Task: estimate the r2SCAN+rVV10 result for Zn on Sn's site beside a vacancy of S in free-standing monolayer 1T-SnS2.
Answer: stable defect charge q (E_F = midgap) 0.00 e